Computed values

compound  case  functional  In-P distance (bond to the leaving group) [Å]  In-Br distance (new bond) [Å]  angle between the new bond and the bond to the leaving group [degrees]
the second intermediate in the aqueous cleavage of the In-P bond of In(OH)2(H2O)-PH2 (a cluster model of InP) by HBr  3 further explicit waters, etchant at 1 mol/L, its parts already together, a path on which the metal first binds the new group; at this point: with the bond whole and a new group other than water on the metal  B3LYP-D4/C-PCM  2.767  2.590  90